Calculated properties

Cu2In2SSe3 [C2] (+1.5% biaxial strain in the (100) plane) was studied in PET-MAD-S 1.6 (machine-learned potential), where its volume equals 23.9 Å³ per atom.

Within DFT-PBE, Ti₂Si₃C₅ [P3m1] is found to have a volume of 11.6 Å³ per atom.

Within DFT (r2SCAN), GaAlNAs [Pmm2] (+1.5% uniaxial strain along [100]) is found to have a volume of 16.1 Å³ per atom.

Ti₂HfPb₃O₉ [Cmmm] was studied in SevenNet-0 (machine-learned potential), where its volume equals 13.2 Å³ per atom.